{"compound": "VB2O4", "space_group": "Pbcn", "method": "r2SCAN+U", "enthalpy of formation [eV/atom]": -2.44}
{"compound": "CsNdCuTe3", "space_group": "Cmc21", "method": "r2SCAN", "ωp,mid/ωp,max (principal values)": 0.27, "planar-surface αs [%]": 72, "plasmonic FOM (−Re ε/Im ε) at 1550 nm": 0.04, "reflectance (1550 nm) [%]": 53, "variation of reflectance R with polarisation at 1550 nm [points]": 37}